Simulation summary

GaAs<sub>0.8125</sub>P<sub>0.1875</sub>/Al<sub>0.3125</sub>Ga<sub>0.6875</sub>As heterojunction grown on GaAs(110) | HSE06 + SOC | conduction band discontinuity ΔE<sub>c</sub> (positive if higher in Al<sub>0.3125</sub>Ga<sub>0.6875</sub>As): 0.172 eV | valence band discontinuity ΔE<sub>v</sub> (positive if higher in GaAs<sub>0.8125</sub>P<sub>0.1875</sub>): 0.114 eV | theoretical band gap of GaAs<sub>0.8125</sub>P<sub>0.1875</sub>: 1.433 eV | theoretical band gap of Al<sub>0.3125</sub>Ga<sub>0.6875</sub>As: 1.719 eV
Ba<sub>0.5</sub>Sr<sub>0.5</sub>Hf<sub>0.75</sub>Sn<sub>0.25</sub>O<sub>3</sub>/Sr<sub>0.5</sub>Pb<sub>0.5</sub>SnO<sub>3</sub> heterojunction grown on Ba<sub>0.5</sub>Sr<sub>0.5</sub>Hf<sub>0.75</sub>Sn<sub>0.25</sub>O<sub>3</sub>(001) | a dielectric-dependent hybrid + SOC (remark: this method failed a lab check: barrier for electrons) | conduction band discontinuity ΔE<sub>c</sub> (positive if higher in Sr<sub>0.5</sub>Pb<sub>0.5</sub>SnO<sub>3</sub>): -2.433 eV